formula; space group; case; functional; calculated band gap [eV]
Co4HfGe6(001) slab; No. 121; 8.5 Å thick; GGA-PBEsol; 0.00
Te2Se; P63mc; sheet, 4 layers; LDA (VWN); 0.00